{"formula": "orthorhombic InAl4P4As", "sg": "Imm2, orthorhombic", "xc": "HSE06", "calculated band gap E_g [eV]": 1.92}
{"formula": "tetragonal BaMg6Sn2", "sg": "P4/mmm, tetragonal", "case": "neutral barium vacancy, periodic cell with 36 atoms", "xc": "r2SCAN", "mean outward NN displacement Δr around the defect [Å]": -0.041, "maximum displacement of a host atom from its unrelaxed position [Å]": 0.074}